Simulation summary

Task: estimate the r2SCAN molecular dynamics result for a primary Te recoil in Sb2Te3 (tetradymite structure, primary knock-on atom coordinated by 3 Sb, 140-atom simulation cell at 0 K with the r2SCAN+rVV10 lattice, Miller-Bravais recoil direction [0.93 -1 0.07 0.06], 19° from the nearest bond direction, straight-line path passing 1.0 Å from the Sb atom 2.8 Å ahead, single 18.8 eV recoil event).
Answer: distance of the struck atom from its site (at 7.22 fs) 0.38 Å, distance of the struck atom from its site (at 11.51 fs) 0.61 Å, distance of the struck atom from its site (at 15.92 fs) 0.83 Å, distance of the struck atom from its site (at 23.21 fs) 1.16 Å, distance of the struck atom from its site (at 36.42 fs) 1.54 Å and distance of the struck atom from its site (at 54.32 fs) 1.83 Å